Calculated properties

formula & symmetry & system & theory & remark & result \\
\hline
splitting of the Si–Si bond of the SiGe model cluster Si(GeH$_3$)$_2$(OH)-SiH$_3$ on reaction with the F⁻ anion under aqueous conditions & - & extra explicit waters: 3, etchant: 1 M, mechanism: associative, path: alternative to the lowest found & r2SCAN-D4/SMD//B3LYP-D4 & this method missed its lab check & Gibbs free energy barrier at 25 °C (largest rise from the reactants or any preceding minimum) 75.2 kJ mol⁻¹ \\
ZB indium(III) phosphide & - & point defect H$_{i}$, charge +1, C3v symmetry, local vibrational mode: the 3rd highest of 4 found about its light atoms, 2-fold degenerate, in a phonon gap & r2SCAN & further local modes may be missing; less sure, as it changed much in a smaller cell & fractional contribution to the mode kinetic energy from a P neighbour 1.42 Å away from the H of the defect 0.36; kinetic energy distribution (KED) fraction for the H atom in the defect 0.14; largest single-atom fractional contribution to the kinetic energy of the mode among 3 nearby phosphorus atoms 0.14; fraction of the mode's kinetic energy on a nearby P atom (2nd largest contribution among 3 such atoms) 0.06; fraction of the mode's kinetic energy on a nearby P atom (3rd largest contribution among 3 such atoms) 0.04 \\
aqueous cleavage of the Si-Si bond of Si(OSiH3)3-SiH3 (a cluster model of silicon under its native oxide) by water & - & associative route in pure H₂O, 3 explicit waters in addition to the reactants & r2SCAN-D4/SMD//B3LYP-D4 & this method missed its lab check & G$_{rel}$ of the reactant complex (RC) at 25 °C, with the infinitely separated reactants set to zero 26.5 kJ mol⁻¹; ΔG‡(TS1) relative to separated reactants (Si–O formation + 2 H transfers, 25 °C) 82.1 kJ mol⁻¹; Gibbs free energy of the first intermediate (adduct) relative to the separated reactants at 25 °C 73.8 kJ mol⁻¹; relative free energy of the second transition structure (H transfer) at 25 °C, with the sum of the isolated reactants set to zero 74.6 kJ mol⁻¹; Gibbs free energy of the second intermediate (adduct) relative to the separated reactants at 25 °C 74.3 kJ mol⁻¹; Gibbs energy of the third transition state relative to the separated reactants (Si-Si breaks and H transfer, 25 °C) 113.6 kJ/mol \\
β-silicon nitride & - & (V$_{Si}$–O$_{i}$) defect complex, charge +3, spin 1/2, about C1 symmetry, nucleus: Si with 4 N at 1.71 to 1.89 Å, 2.91 Å from the atom with the most spin & DD-PBE0 on HSE06 geometries & - & Voronoi spin population of the atom 0.011 electrons \\
S at the coincidence interface of Cu(111) with Ta-terminated rock-salt TaN(111) & - & one solute atom per 0.72 nm², matched at 13:9 surface cells, rotated by 13.9°, TaN strained by -2.3% and -2.3% & r2SCAN & this method missed its lab check; an idealized interface, with no sites tried inside the TaN; the partner has distorted; the conductor would break within itself first & Rice-Wang change in work of separation per solute atom, solute on the TaN fracture surface (negative if embrittling) -3.62 eV; shift in the work of separation per unit interface area due to segregation, for cleavage leaving the solute on TaN -0.81 J/m2 \\
process TaO$_2$(OH)(g) + e⁻ → TaO(OH)(g) + O⁺(g) + 2e⁻ & - & - & r2SCAN-D4//ωB97X-D3(BJ) & not checked against measurements & thermodynamic threshold (T = 0 K) 20.52 eV \\
gaseous Bi(OtBu)3 & - & name: tris(tert-butoxo)bismuth & B2GP-PLYP-D3(BJ)//ωB97X-D3(BJ) & not checked against measurements & IE_v 8.66 eV; IE_ad 8.34 eV; EA_ad 0.74 eV; negative-ion vertical detachment energy 2.16 eV \\
4H-SiC & P63mc & interstitial W, 4H polytype, charge +3, spin 1/2, about Cs symmetry, nucleus: C with 4 Si at 1.83 to 1.90 Å, 3.94 Å from the atom with the most spin, mean of 2 alike & r2SCAN on HSE06 geometries & in a test radical the isotropic part was over 25% off the all-electron value & ¹³C Fermi contact term a 15.7 MHz; dipolar ¹³C hyperfine coupling constant T (A∥ = a$_{iso}$ + 2T) 1.86 MHz \\
amorphous In-Zn-O with In:Zn = 1:3 & - & O atom (bonded to 1 In and 4 Zn; 3.29 Å from the defect) at an O vacancy holding one H (charge +1; as H on metal; the missing O was bonded to 1 In and 3 Zn; nearest metals Zn at 1.9 Å, In at 2.1 Å, Zn at 2.3 Å, Zn at 2.8 Å and Zn at 3.2 Å) & LAK on r2SCAN geometries & such values missed their lab check; a learned potential made the glass & C_Q (e²qQ/h) of ¹⁷O 1.82 MHz \\
a-In–Ga–Zn–O with cation ratio In:Ga:Zn = 1:1:2 & - & Zn atom (bonded to 5 O at 1.92 to 2.44 Å), non-defective cell, melt-quench realization 2 & r2SCAN & such values missed their lab check; a learned potential made the glass & zinc-67 quadrupolar coupling C_Q 21.1 MHz; asymmetry η$_Q$ of the quadrupole coupling tensor 0.41 \\
dissociative electron attachment to gas-phase Mg(CF$_3$)$_2$ producing Mg(CF$_3$)⁻ and CF$_3$ & - & - & PBE0-D3(BJ)//ωB97X-D3(BJ) & not checked against measurements & thermodynamic threshold (T = 0 K) 1.04 eV \\
Pca2₁ Hf$_{0.5}$Zr$_{0.5}$O$_2$ with 12.5% Ce on the cation sites & - & (111) film, in-plane biaxial strain -2%, a single quasi-random Hf$_{14}$Zr$_{14}$Ce$_4$O$_{64}$ configuration & LDA & not checked against measurements & unit-cell parameter a 5.176 Å; lattice constant b 5.024 Å; cell parameter c 5.060 Å \\